Relaxed structures from a DFT study of Mo on Si's site at the Si core of the basal 90° Shockley partial in SiC (P63mc)

They can include metastable forms and reference structures, such as a clean host or a free molecule. Learned potentials proposed many of the starting structures, and made any amorphous part.

The defect in the dipole's cell (C448MoSi447, charge +2), relaxed in r2SCAN:
896
Lattice="19.5304 -20.1947 -1.4829 17.7455 20.1947 1.5496 0 0 12.3107" pbc="T T T"
C 7.011 -2.979 -0.083
Si 5.333 -2.253 -0.101
C 19.103 -17.969 -0.024
Si 20.906 -17.344 -0.028
C 20.984 -15.451 -0.006
C 15.69 -15.421 -0.002
Si 17.47 -14.796 0.001
Si 22.779 -14.827 -0.001
C 17.499 -12.906 0.018
C 22.814 -12.921 0.024
Si 15.739 -12.271 0.021
Si 21.043 -12.286 0.023
Si 26.389 -12.318 0.046
C 10.428 -10.415 0.025
C 15.736 -10.396 0.036
C 21.052 -10.39 0.04
Si 13.963 -9.775 0.036
Si 19.273 -9.759 0.042
Si 24.619 -9.752 0.048
C 8.648 -7.951 0.006
Si 10.42 -7.354 0.038
C 31.811 -5.317 0.03
Si 6.935 -4.851 -0.032
Si 28.176 -4.6 0.044
C 33.729 -2.81 0.003
C 28.17 -2.572 0.028
Si 31.966 -2.159 -0.004
C 26.398 -10.398 0.051
C 13.941 -7.899 0.052
C 19.25 -7.863 0.059
C 24.615 -7.831 0.06
C 29.972 -7.826 0.052
Si 15.696 -7.256 0.06
Si 21.021 -7.232 0.062
Si 26.398 -7.187 0.062
C 10.412 -5.507 0.062
C 15.644 -5.374 0.083
C 20.969 -5.338 0.08
C 26.383 -5.254 0.073
Si 12.138 -4.817 0.084
Si 17.391 -4.727 0.085
Si 22.736 -4.696 0.085
C 12.084 -2.933 0.13
C 17.278 -2.835 0.106
C 22.624 -2.798 0.109
Si 15.48 -2.218 0.119
Si 20.79 -2.188 0.106
Si 26.207 -2.093 0.104
C 15.256 -0.333 0.146
C 20.582 -0.303 0.125
Si 18.767 0.324 0.12
Si 24.013 0.377 0.14
Si 10.32 -2.407 0.156
C 25.81 -0.231 0.192
Si 13.427 0.279 0.195
C 9.897 -0.573 0.452
C 8.309 -0.558 1.102
Si 7.89 -2.391 1.442
C 2.929 -0.318 1.418
Si 4.76 0.293 1.369
C 4.938 2.184 1.433
Si 6.779 2.767 1.44
Si 18.255 -17.329 1.519
C 23.657 -15.471 1.534
C 18.33 -15.44 1.536
Si 14.838 -14.773 1.541
Si 20.115 -14.81 1.537
Si 7.766 -7.348 1.539
C 7.779 -5.494 1.522
C 4.436 -2.875 1.45
C 31.012 -2.776 1.549
Si 2.714 -2.214 1.455
Si 34.673 -2.189 1.538
C 29.704 -0.292 1.502
C 34.879 -0.291 1.508
Si 36.691 0.334 1.513
Si 31.482 0.396 1.486
C 31.589 2.279 1.53
Si 33.38 2.893 1.534
C 6.82 4.676 1.495
Si 10.43 10.432 1.544
C 15.799 12.31 1.532
C 21.1 12.284 1.535
Si 17.585 12.931 1.53
Si 22.871 12.889 1.536
Si 12.243 12.967 1.529
C 17.643 14.825 1.51
C 22.908 14.764 1.513
Si 14.102 15.481 1.509
Si 19.436 15.452 1.504
C 19.552 17.35 1.474
Si 17.812 17.995 1.477
C 14.855 -12.895 1.556
C 20.151 -12.912 1.558
C 25.488 -12.946 1.577
Si 13.093 -12.264 1.559
Si 18.385 -12.28 1.56
Si 23.713 -12.297 1.568
C 13.088 -10.404 1.571
C 18.388 -10.393 1.577
C 23.725 -10.39 1.582
Si 11.313 -9.802 1.568
Si 16.614 -9.762 1.579
Si 21.942 -9.756 1.582
Si 27.291 -9.754 1.593
C 11.302 -7.944 1.578
C 16.588 -7.874 1.596
C 21.928 -7.85 1.598
C 27.296 -7.821 1.598
Si 13.053 -7.295 1.593
Si 18.351 -7.242 1.601
Si 23.706 -7.213 1.602
Si 29.08 -7.185 1.59
C 13.019 -5.423 1.619
C 18.295 -5.355 1.62
C 23.668 -5.309 1.618
C 29.095 -5.24 1.581
Si 9.542 -4.916 1.602
Si 14.751 -4.751 1.626
Si 20.052 -4.715 1.623
Si 25.445 -4.653 1.623
Si 30.934 -4.682 1.572
C 19.935 -2.821 1.642
Si 18.123 -2.202 1.646
Si 29.219 -2.134 1.575
C 10.51 2.085 1.648
C 15.939 2.202 1.645
C 21.253 2.23 1.632
C 26.421 2.41 1.616
Si 12.303 2.768 1.645
Si 17.699 2.838 1.632
Si 22.983 2.884 1.626
Si 28.144 3.042 1.578
C 12.237 4.672 1.602
C 17.615 4.726 1.605
C 22.923 4.762 1.6
C 28.183 4.87 1.554
Si 8.627 5.285 1.561
Si 14.02 5.331 1.6
Si 19.376 5.367 1.6
Si 24.66 5.436 1.589
Si 29.952 5.463 1.555
C 8.636 7.218 1.555
C 13.992 7.239 1.577
C 19.339 7.258 1.579
C 24.644 7.301 1.575
C 29.954 7.322 1.567
Si 12.204 7.861 1.569
Si 17.557 7.88 1.576
Si 22.867 7.898 1.575
Si 28.18 7.928 1.566
C 12.206 9.777 1.551
C 17.55 9.771 1.556
C 22.857 9.767 1.561
Si 15.776 10.406 1.551
Si 21.088 10.398 1.555
Si 26.396 10.384 1.566
C 9.557 -3.087 1.666
C 14.652 -2.859 1.656
C 25.363 -2.743 1.652
Si 12.867 -2.259 1.679
Si 23.489 -2.161 1.651
C 17.922 -0.316 1.66
C 23.249 -0.277 1.693
Si 16.105 0.309 1.676
Si 21.423 0.341 1.665
Si 26.624 0.567 1.688
C 12.577 -0.377 1.761
Si 10.705 0.186 1.891
Si 7.493 0.207 2.749
C 5.618 -0.36 2.879
Si 28.942 0.544 2.925
Si 6.934 -4.851 3.046
C 7.011 -2.979 2.995
Si 5.333 -2.253 2.977
C 32.264 -0.268 3.029
Si 2.076 0.321 2.967
C 7.685 2.105 2.969
C 2.241 2.213 2.989
Si 4.058 2.826 2.98
Si 5.931 5.331 3.035
C 20.289 14.808 3.047
Si 22.071 15.423 3.043
Si 16.781 15.463 3.045
C 16.894 17.363 3.022
C 19.105 -17.97 3.055
Si 20.906 -17.344 3.05
C 20.984 -15.451 3.072
C 15.689 -15.424 3.075
Si 17.468 -14.797 3.077
Si 22.779 -14.827 3.077
C 17.499 -12.907 3.095
C 22.815 -12.921 3.101
Si 15.738 -12.272 3.098
Si 21.043 -12.286 3.101
Si 26.389 -12.318 3.123
C 10.428 -10.413 3.104
C 15.735 -10.396 3.113
C 21.052 -10.39 3.118
C 26.399 -10.398 3.128
Si 13.963 -9.775 3.114
Si 19.273 -9.759 3.119
Si 24.619 -9.752 3.125
C 8.647 -7.95 3.083
C 13.941 -7.899 3.13
C 19.25 -7.863 3.136
C 24.615 -7.833 3.138
C 29.973 -7.828 3.131
Si 10.419 -7.354 3.116
Si 15.696 -7.257 3.138
Si 21.022 -7.232 3.14
Si 26.397 -7.189 3.14
C 10.412 -5.507 3.14
C 31.816 -5.323 3.114
Si 28.181 -4.608 3.127
C 33.741 -2.815 3.084
C 28.18 -2.636 3.107
Si 31.982 -2.163 3.08
Si 34.063 0.35 3.053
C 34.21 2.239 3.068
C 28.992 2.375 3.074
Si 9.545 2.691 3.139
Si 30.778 2.951 3.077
C 9.528 4.626 3.118
C 14.936 4.71 3.145
C 20.277 4.738 3.142
C 25.548 4.837 3.131
C 30.806 4.812 3.087
Si 11.32 5.295 3.132
Si 16.708 5.354 3.139
Si 22.027 5.386 3.136
Si 27.296 5.479 3.105
C 11.31 7.219 3.11
C 16.671 7.252 3.117
C 21.997 7.268 3.117
C 27.296 7.33 3.104
Si 9.531 7.861 3.094
Si 14.884 7.871 3.113
Si 20.218 7.886 3.115
Si 25.517 7.919 3.111
C 9.537 9.787 3.083
C 14.882 9.772 3.093
C 20.207 9.768 3.097
C 25.511 9.775 3.105
Si 13.105 10.413 3.087
Si 18.437 10.404 3.092
Si 23.736 10.389 3.098
C 13.126 12.328 3.072
C 18.457 12.3 3.072
C 23.739 12.26 3.08
Si 14.921 12.941 3.068
Si 20.234 12.919 3.07
C 14.975 14.841 3.05
C 15.644 -5.374 3.16
C 20.969 -5.339 3.157
C 26.385 -5.263 3.15
Si 12.138 -4.817 3.162
Si 17.391 -4.727 3.163
Si 22.736 -4.696 3.161
C 12.084 -2.933 3.208
C 17.277 -2.835 3.184
C 22.625 -2.799 3.182
Si 10.32 -2.407 3.234
Si 15.479 -2.218 3.197
Si 20.792 -2.19 3.181
Si 26.263 -2.092 3.185
C 15.256 -0.334 3.223
C 20.586 -0.305 3.196
Si 18.77 0.324 3.194
Si 24.094 0.39 3.226
C 13.245 2.171 3.196
C 18.608 2.215 3.173
C 23.875 2.266 3.17
Si 15.018 2.818 3.179
Si 20.354 2.854 3.166
Si 25.563 2.985 3.168
C 26.001 -0.199 3.294
Si 13.426 0.279 3.272
C 9.896 -0.573 3.53
C 8.309 -0.558 4.179
Si 4.76 0.293 4.447
C 4.436 -2.875 4.528
Si 7.89 -2.391 4.52
Si 2.713 -2.214 4.534
C 2.928 -0.318 4.497
C 29.633 -0.209 4.459
C 4.937 2.184 4.511
Si 6.779 2.767 4.518
C 18.005 19.892 4.534
Si 18.25 -17.33 4.596
C 23.657 -15.472 4.612
C 18.328 -15.441 4.613
Si 14.837 -14.77 4.617
Si 20.114 -14.811 4.615
C 14.857 -12.892 4.633
C 20.151 -12.913 4.635
Si 13.094 -12.265 4.635
Si 18.385 -12.28 4.637
Si 23.713 -12.297 4.646
C 13.088 -10.404 4.649
Si 11.313 -9.803 4.646
Si 7.766 -7.348 4.616
C 7.779 -5.494 4.599
C 31.004 -2.765 4.625
Si 34.677 -2.189 4.619
Si 29.217 -2.081 4.612
C 34.887 -0.293 4.594
Si 36.692 0.334 4.594
Si 31.441 0.388 4.55
C 31.588 2.274 4.599
Si 33.371 2.888 4.608
Si 28.157 3.035 4.638
C 6.82 4.676 4.573
C 28.179 4.873 4.628
Si 8.627 5.285 4.639
Si 29.949 5.46 4.632
C 8.636 7.218 4.633
C 29.954 7.322 4.643
Si 12.204 7.861 4.647
Si 28.18 7.929 4.646
C 12.207 9.777 4.629
C 17.55 9.771 4.634
C 22.856 9.768 4.639
Si 10.43 10.431 4.622
Si 15.776 10.406 4.629
Si 21.087 10.399 4.633
Si 26.396 10.385 4.644
C 15.799 12.31 4.611
C 21.099 12.284 4.613
Si 17.585 12.93 4.608
Si 22.871 12.889 4.613
Si 12.244 12.965 4.611
C 17.644 14.824 4.588
C 22.908 14.764 4.59
Si 14.105 15.478 4.589
Si 19.436 15.452 4.582
C 19.553 17.349 4.552
Si 17.813 17.994 4.556
C 25.488 -12.946 4.655
C 18.388 -10.393 4.654
C 23.725 -10.39 4.66
Si 16.614 -9.762 4.656
Si 21.942 -9.756 4.66
Si 27.291 -9.754 4.671
C 11.302 -7.944 4.656
C 16.588 -7.874 4.674
C 21.928 -7.85 4.676
C 27.296 -7.822 4.676
Si 13.053 -7.295 4.671
Si 18.351 -7.242 4.678
Si 23.706 -7.213 4.679
Si 29.081 -7.185 4.671
C 13.019 -5.423 4.696
C 18.295 -5.355 4.697
C 23.668 -5.309 4.694
C 29.096 -5.246 4.662
Si 9.542 -4.916 4.68
Si 14.751 -4.751 4.704
Si 20.052 -4.715 4.7
Si 25.446 -4.65 4.695
Si 30.929 -4.673 4.65
C 9.557 -3.087 4.744
C 14.651 -2.859 4.734
C 19.935 -2.822 4.717
C 25.364 -2.739 4.714
Si 18.123 -2.202 4.722
Si 23.494 -2.162 4.719
C 17.923 -0.317 4.733
C 23.263 -0.278 4.746
Si 21.431 0.342 4.727
C 10.51 2.085 4.726
C 15.939 2.202 4.721
C 21.253 2.23 4.707
C 26.429 2.396 4.708
Si 12.303 2.768 4.723
Si 17.699 2.838 4.708
Si 22.983 2.882 4.708
C 12.237 4.672 4.68
C 17.615 4.726 4.682
C 22.922 4.762 4.678
Si 14.02 5.331 4.678
Si 19.376 5.367 4.677
Si 24.658 5.44 4.669
C 13.992 7.239 4.655
C 19.34 7.258 4.656
C 24.643 7.304 4.653
Si 17.557 7.88 4.653
Si 22.866 7.899 4.653
Si 12.867 -2.259 4.756
C 12.577 -0.377 4.838
Si 16.105 0.309 4.752
Si 26.648 0.561 4.95
Si 10.705 0.186 4.969
Si 7.493 0.207 5.827
Si 28.827 0.562 5.934
C 5.619 -0.36 5.957
Si 2.074 0.321 6.047
C 7.685 2.105 6.047
C 19.099 -17.969 6.133
Si 20.904 -17.345 6.128
C 20.983 -15.451 6.15
Si 6.935 -4.851 6.124
C 7.011 -2.979 6.072
Si 5.333 -2.253 6.055
C 32.24 -0.267 6.097
Si 34.044 0.351 6.125
C 2.24 2.213 6.067
C 34.205 2.239 6.143
C 29.015 2.403 6.138
Si 4.058 2.826 6.059
Si 30.773 2.954 6.144
Si 5.931 5.331 6.113
Si 14.921 12.94 6.148
Si 20.234 12.919 6.148
C 14.976 14.839 6.131
C 20.288 14.808 6.126
Si 22.07 15.423 6.121
Si 16.782 15.463 6.124
C 16.896 17.362 6.101
C 15.689 -15.424 6.151
Si 17.467 -14.798 6.154
Si 22.778 -14.827 6.154
C 17.499 -12.907 6.173
C 22.814 -12.922 6.179
Si 15.739 -12.271 6.175
Si 21.043 -12.286 6.178
Si 26.389 -12.318 6.201
C 10.428 -10.416 6.182
C 15.736 -10.395 6.191
C 21.052 -10.391 6.195
C 26.398 -10.398 6.206
Si 13.963 -9.775 6.192
Si 19.273 -9.759 6.197
Si 24.619 -9.752 6.203
C 8.648 -7.951 6.161
C 13.941 -7.899 6.208
C 19.25 -7.863 6.214
C 24.615 -7.832 6.215
C 29.974 -7.829 6.21
Si 10.42 -7.354 6.194
Si 15.696 -7.257 6.215
Si 21.021 -7.232 6.217
Si 26.397 -7.186 6.216
C 10.412 -5.507 6.217
C 15.644 -5.374 6.238
C 20.969 -5.339 6.234
C 26.382 -5.258 6.226
C 31.813 -5.319 6.192
Si 12.138 -4.817 6.239
Si 17.391 -4.727 6.24
Si 22.735 -4.696 6.236
Si 28.176 -4.59 6.195
C 33.735 -2.813 6.161
C 28.168 -2.607 6.166
Si 31.973 -2.159 6.154
C 18.606 2.215 6.249
Si 9.545 2.691 6.217
Si 20.352 2.853 6.242
Si 25.557 2.982 6.239
C 9.528 4.626 6.196
C 14.936 4.71 6.222
C 20.276 4.738 6.219
C 25.543 4.837 6.208
C 30.814 4.82 6.162
Si 11.32 5.295 6.209
Si 16.708 5.354 6.217
Si 22.026 5.386 6.213
Si 27.295 5.477 6.176
C 11.311 7.219 6.188
C 16.671 7.252 6.195
C 21.996 7.269 6.195
C 27.295 7.33 6.182
Si 9.531 7.861 6.172
Si 14.884 7.871 6.191
Si 20.217 7.886 6.192
Si 25.517 7.919 6.19
C 9.537 9.787 6.161
C 14.882 9.772 6.171
C 20.207 9.768 6.175
C 25.511 9.775 6.183
Si 13.106 10.412 6.166
Si 18.437 10.404 6.17
Si 23.736 10.39 6.175
C 13.127 12.326 6.152
C 18.457 12.3 6.15
C 23.739 12.26 6.157
C 12.084 -2.933 6.286
C 17.278 -2.835 6.26
C 22.625 -2.798 6.253
Si 10.32 -2.407 6.311
Si 15.48 -2.218 6.274
Si 20.792 -2.188 6.255
Si 26.221 -2.085 6.265
C 15.256 -0.334 6.3
C 20.587 -0.303 6.263
Si 13.427 0.279 6.349
Si 18.77 0.324 6.266
Si 24.039 0.371 6.316
C 13.246 2.171 6.274
C 23.863 2.261 6.25
Si 15.018 2.818 6.256
C 25.831 -0.228 6.405
C 9.897 -0.573 6.608
C 8.309 -0.558 7.257
C 29.618 -0.201 7.48
Si 4.761 0.293 7.525
C 4.436 -2.875 7.606
Si 7.89 -2.391 7.598
Si 2.714 -2.214 7.611
C 2.93 -0.318 7.575
Si 31.404 0.391 7.611
C 4.938 2.183 7.589
Si 6.779 2.767 7.595
C 19.553 17.35 7.631
Si 17.812 17.995 7.636
C 18.002 19.892 7.617
Si 18.248 -17.33 7.674
C 23.656 -15.472 7.689
C 18.327 -15.441 7.69
Si 14.837 -14.771 7.691
Si 20.113 -14.811 7.692
C 14.856 -12.893 7.711
C 20.151 -12.913 7.713
C 25.488 -12.946 7.733
Si 13.093 -12.267 7.712
Si 18.385 -12.28 7.714
Si 23.713 -12.297 7.723
C 13.087 -10.405 7.727
C 18.388 -10.393 7.732
C 23.724 -10.39 7.738
Si 11.313 -9.803 7.724
Si 16.614 -9.762 7.733
Si 21.942 -9.756 7.738
Si 27.291 -9.753 7.748
C 11.302 -7.944 7.733
Si 7.766 -7.348 7.694
Si 13.053 -7.295 7.748
Si 29.078 -7.181 7.745
C 7.779 -5.494 7.677
C 29.09 -5.239 7.735
Si 30.923 -4.667 7.726
C 30.993 -2.759 7.701
Si 34.667 -2.187 7.696
Si 29.205 -2.062 7.665
C 34.861 -0.29 7.675
Si 36.681 0.335 7.674
C 31.587 2.275 7.673
Si 33.365 2.887 7.682
Si 28.16 3.033 7.681
C 6.82 4.676 7.651
C 28.178 4.872 7.703
Si 8.627 5.285 7.716
Si 24.657 5.439 7.745
Si 29.949 5.459 7.703
C 8.636 7.218 7.71
C 13.992 7.239 7.732
C 19.339 7.258 7.734
C 24.643 7.303 7.732
C 29.954 7.322 7.721
Si 12.204 7.861 7.725
Si 17.557 7.88 7.731
Si 22.866 7.899 7.731
Si 28.18 7.926 7.723
C 12.207 9.777 7.707
C 17.55 9.771 7.712
C 22.856 9.768 7.717
Si 10.43 10.431 7.7
Si 15.776 10.406 7.707
Si 21.087 10.399 7.711
Si 26.396 10.384 7.721
C 15.799 12.31 7.69
C 21.099 12.284 7.69
Si 17.585 12.931 7.686
Si 22.871 12.889 7.691
Si 12.243 12.968 7.688
C 17.643 14.825 7.667
C 22.908 14.764 7.668
Si 14.102 15.48 7.667
Si 19.436 15.452 7.66
C 16.588 -7.874 7.751
C 21.927 -7.851 7.753
C 27.295 -7.821 7.753
Si 18.351 -7.242 7.756
Si 23.704 -7.215 7.756
C 13.019 -5.423 7.774
C 18.295 -5.354 7.775
C 23.662 -5.313 7.771
Si 9.542 -4.916 7.758
Si 14.752 -4.751 7.781
Si 20.052 -4.714 7.777
Si 25.439 -4.656 7.771
C 9.557 -3.087 7.822
C 14.652 -2.859 7.812
C 19.936 -2.82 7.793
C 25.344 -2.755 7.795
Si 12.867 -2.259 7.834
Si 18.124 -2.201 7.799
Si 23.476 -2.162 7.798
C 17.924 -0.316 7.809
C 23.203 -0.282 7.833
Si 16.105 0.31 7.828
Si 21.405 0.34 7.811
C 10.51 2.085 7.803
C 15.938 2.202 7.799
C 21.244 2.23 7.785
C 26.425 2.392 7.773
Si 12.304 2.768 7.8
Si 17.698 2.838 7.785
Si 22.974 2.882 7.781
C 12.237 4.672 7.757
C 17.615 4.726 7.759
C 22.919 4.763 7.756
Si 14.02 5.33 7.755
Si 19.376 5.367 7.754
C 12.578 -0.377 7.916
Si 10.705 0.186 8.046
Si 26.587 0.544 7.976
Si 7.493 0.207 8.904
Si 28.781 0.549 8.93
C 5.619 -0.36 9.035
C 7.011 -2.979 9.15
Si 5.334 -2.253 9.132
Si 2.074 0.321 9.122
C 7.685 2.105 9.124
C 2.239 2.213 9.144
Si 4.057 2.826 9.136
C 19.1 -17.969 9.209
Si 20.904 -17.344 9.205
C 20.983 -15.451 9.227
C 15.689 -15.419 9.23
Si 17.469 -14.795 9.232
Si 22.778 -14.827 9.232
C 8.648 -7.951 9.239
Si 6.935 -4.851 9.201
C 33.722 -2.805 9.24
C 28.151 -2.606 9.235
Si 31.954 -2.152 9.23
C 32.184 -0.255 9.19
Si 34.022 0.356 9.21
C 34.199 2.242 9.222
C 29.008 2.384 9.194
Si 30.767 2.952 9.207
C 30.811 4.816 9.237
Si 5.931 5.331 9.191
C 9.536 9.787 9.239
C 14.882 9.772 9.249
Si 13.105 10.413 9.244
Si 18.437 10.404 9.247
C 13.126 12.329 9.23
C 18.457 12.3 9.228
C 23.739 12.259 9.235
Si 14.921 12.942 9.226
Si 20.234 12.919 9.225
C 14.974 14.842 9.209
C 20.289 14.808 9.203
Si 22.071 15.423 9.199
Si 16.779 15.464 9.202
C 16.89 17.365 9.18
C 17.499 -12.906 9.251
C 22.814 -12.922 9.257
Si 15.739 -12.271 9.251
Si 21.043 -12.286 9.256
Si 26.389 -12.318 9.279
C 10.429 -10.416 9.259
C 15.736 -10.395 9.269
C 21.052 -10.391 9.273
C 26.398 -10.398 9.284
Si 13.963 -9.775 9.269
Si 19.272 -9.759 9.274
Si 24.618 -9.752 9.28
C 13.941 -7.899 9.285
C 19.25 -7.863 9.292
C 24.614 -7.832 9.293
C 29.972 -7.825 9.287
Si 10.42 -7.354 9.271
Si 15.696 -7.256 9.293
Si 21.02 -7.232 9.295
Si 26.395 -7.187 9.294
C 10.412 -5.507 9.295
C 15.645 -5.374 9.316
C 20.967 -5.339 9.312
C 26.378 -5.261 9.304
C 31.808 -5.314 9.269
Si 12.138 -4.817 9.317
Si 17.392 -4.726 9.318
Si 22.733 -4.697 9.316
Si 28.169 -4.594 9.266
C 17.279 -2.834 9.338
C 22.619 -2.801 9.336
Si 20.786 -2.187 9.336
Si 26.203 -2.093 9.332
C 20.57 -0.303 9.349
Si 18.763 0.324 9.348
C 18.603 2.215 9.328
C 23.857 2.26 9.324
Si 9.545 2.691 9.294
Si 15.018 2.818 9.334
Si 20.349 2.854 9.321
Si 25.551 2.977 9.301
C 9.528 4.626 9.273
C 14.936 4.71 9.3
C 20.274 4.738 9.297
C 25.544 4.831 9.285
Si 11.32 5.295 9.287
Si 16.708 5.353 9.294
Si 22.024 5.386 9.291
Si 27.298 5.467 9.25
C 11.31 7.219 9.265
C 16.671 7.252 9.273
C 21.995 7.269 9.273
C 27.296 7.322 9.263
Si 9.531 7.861 9.25
Si 14.884 7.871 9.268
Si 20.217 7.886 9.27
Si 25.518 7.917 9.268
C 20.207 9.768 9.252
C 25.512 9.773 9.261
Si 23.737 10.388 9.253
C 12.084 -2.933 9.363
Si 10.32 -2.407 9.389
Si 15.481 -2.218 9.352
C 15.258 -0.333 9.378
C 25.79 -0.236 9.447
Si 13.428 0.279 9.427
Si 24.003 0.37 9.381
C 13.246 2.171 9.351
C 9.897 -0.574 9.685
C 8.309 -0.558 10.335
C 29.495 -0.192 10.536
Si 4.761 0.293 10.602
C 4.436 -2.875 10.683
Si 7.89 -2.391 10.675
Si 2.714 -2.214 10.688
Si 29.174 -2.098 10.741
C 2.929 -0.318 10.651
C 34.87 -0.29 10.742
Si 36.685 0.335 10.746
Si 31.395 0.427 10.73
C 4.938 2.183 10.666
Si 6.779 2.767 10.673
Si 28.151 3.004 10.725
C 6.82 4.676 10.728
C 17.643 14.825 10.744
C 22.908 14.764 10.746
Si 14.097 15.485 10.744
Si 19.436 15.452 10.737
C 19.552 17.35 10.708
Si 17.811 17.995 10.712
C 18.002 19.892 10.69
Si 18.252 -17.329 10.751
C 23.657 -15.471 10.767
C 18.328 -15.44 10.768
Si 14.845 -14.765 10.772
Si 20.114 -14.81 10.77
C 14.857 -12.891 10.789
C 20.151 -12.912 10.791
C 25.488 -12.946 10.81
Si 13.093 -12.266 10.79
Si 18.385 -12.279 10.793
Si 23.713 -12.297 10.801
C 13.087 -10.405 10.804
C 18.388 -10.393 10.81
C 23.725 -10.39 10.816
Si 11.313 -9.802 10.801
Si 16.614 -9.762 10.811
Si 21.942 -9.756 10.815
Si 27.29 -9.753 10.826
C 11.302 -7.944 10.811
C 16.588 -7.874 10.829
C 21.927 -7.851 10.831
C 27.294 -7.82 10.831
Si 7.766 -7.348 10.771
Si 13.053 -7.295 10.826
Si 18.351 -7.242 10.834
Si 23.704 -7.214 10.834
Si 29.077 -7.181 10.824
C 7.779 -5.494 10.755
C 29.087 -5.231 10.813
Si 9.542 -4.916 10.835
Si 25.439 -4.656 10.85
Si 30.92 -4.665 10.803
C 30.977 -2.745 10.78
Si 34.668 -2.187 10.77
C 31.579 2.296 10.756
C 26.428 2.376 10.84
Si 33.371 2.896 10.76
C 12.237 4.672 10.835
C 17.614 4.726 10.838
C 22.919 4.763 10.833
C 28.184 4.848 10.786
Si 8.627 5.285 10.794
Si 14.02 5.33 10.833
Si 19.376 5.367 10.833
Si 24.657 5.438 10.82
Si 29.952 5.454 10.778
C 8.636 7.218 10.788
C 13.992 7.239 10.81
C 19.339 7.258 10.812
C 24.643 7.302 10.809
C 29.953 7.317 10.799
Si 12.204 7.861 10.802
Si 17.557 7.88 10.809
Si 22.866 7.898 10.809
Si 28.18 7.926 10.8
C 12.206 9.778 10.784
C 17.55 9.771 10.79
C 22.856 9.767 10.794
Si 10.429 10.433 10.777
Si 15.776 10.406 10.785
Si 21.088 10.399 10.788
Si 26.397 10.383 10.799
C 15.8 12.31 10.767
C 21.1 12.284 10.768
Si 17.585 12.931 10.763
Si 22.871 12.888 10.769
Si 12.242 12.97 10.765
C 13.019 -5.423 10.852
C 18.295 -5.354 10.853
C 23.664 -5.312 10.851
Si 14.752 -4.751 10.859
Si 20.052 -4.714 10.856
C 9.557 -3.087 10.899
C 14.652 -2.859 10.889
C 19.936 -2.82 10.875
C 25.347 -2.752 10.876
Si 12.867 -2.259 10.912
Si 18.123 -2.201 10.879
Si 23.473 -2.161 10.879
C 17.922 -0.316 10.892
C 23.198 -0.281 10.913
Si 16.105 0.31 10.909
Si 21.399 0.34 10.891
C 10.51 2.085 10.881
C 15.938 2.202 10.878
C 21.244 2.23 10.864
Si 12.304 2.768 10.878
Si 17.698 2.838 10.865
Si 22.974 2.884 10.856
C 12.578 -0.377 10.993
Si 26.541 0.509 10.977
Si 10.705 0.186 11.124
Si 7.493 0.207 11.982
C 5.619 -0.36 12.112
C 32.229 -0.263 12.249
Si 2.075 0.321 12.199
Mo 28.798 0.506 12.233
C 7.685 2.105 12.202
C 2.24 2.213 12.221
Si 4.058 2.826 12.213
Si 34.047 0.353 12.277
C 34.202 2.242 12.299
C 29.02 2.423 12.309
Si 30.814 2.975 12.307
C 30.814 4.826 12.322
Si 5.931 5.331 12.268
Si 27.298 5.467 12.328
C 11.31 7.22 12.343
C 27.297 7.321 12.337
Si 9.53 7.861 12.327
Si 14.884 7.871 12.346
Si 20.217 7.886 12.348
Si 25.518 7.916 12.344
C 9.536 9.787 12.316
C 14.882 9.772 12.326
C 20.207 9.768 12.33
C 25.512 9.772 12.338
Si 13.105 10.413 12.32
Si 18.437 10.404 12.325
Si 23.737 10.388 12.331
C 13.126 12.328 12.305
C 18.457 12.3 12.305
C 23.739 12.259 12.313
Si 14.921 12.942 12.302
Si 20.235 12.919 12.303
C 14.974 14.843 12.284
C 20.289 14.808 12.281
Si 22.071 15.423 12.276
Si 16.78 15.464 12.279
C 16.89 17.365 12.256
C 13.246 2.171 12.429
C 18.605 2.215 12.408
C 23.864 2.262 12.398
Si 9.545 2.691 12.372
Si 15.018 2.818 12.412
Si 20.352 2.854 12.4
Si 25.558 2.979 12.38
C 9.528 4.626 12.351
C 14.936 4.71 12.378
C 20.276 4.738 12.376
C 25.546 4.83 12.357
Si 11.32 5.295 12.365
Si 16.708 5.354 12.372
Si 22.026 5.386 12.369
C 16.671 7.252 12.351
C 21.996 7.268 12.351
C 18.004 19.892 13.765
